Relaxed structures from a DFT study of the aqueous cleavage of the Si-O bond of Si(OH)3-OAl(OH)2(H2O) (a cluster model of a silicate of Al) by water; 3 further explicit waters

They can include metastable forms and fragments. Learned potentials proposed many of the starting structures.

The products' complex (1 Al, 15 H, 11 O and 1 Si atoms, singlet), relaxed in B3LYP-D4 in a continuum of water:
28
pbc="F F F"
O 1.243 1.367 2.332
Al 0.489 0.934 0.813
O 1.579 0.72 -0.548
O -0.346 -0.627 1.235
O -0.74 2.017 0.182
Si -0.893 0.612 -3.214
O -1.748 1.552 -2.204
O 0.715 0.773 -3.028
O -1.4 -0.939 -2.94
O -2.023 -1.746 -0.389
O 0.718 -2.352 2.849
O -1.283 0.927 -4.774
O 1.865 -0.375 4.278
H 1.789 2.164 2.362
H 2.324 0.113 -0.444
H 0.07 -1.337 1.833
H -1.008 -1.06 0.599
H -1.381 1.741 -1.287
H 1.08 0.748 -2.091
H -1.841 -1.463 -1.318
H -1.434 2.32 0.784
H -2.934 -1.467 -0.21
H 1.221 -1.723 3.434
H 1.391 -2.9 2.417
H -0.981 -1.658 -3.437
H -0.985 1.762 -5.166
H 2.83 -0.411 4.358
H 1.684 0.309 3.575
